MnAu4Al2 in I4/mmm, neutral Al vacancy, 28-atom cell by PBEsol -> electronic density of states near the Fermi level (within about 0.4 eV) 0.471 states/eV per atom, degree of spin polarisation around EF 2.27 %, largest atomic spin magnetic moment 3.614 Bohr magnetons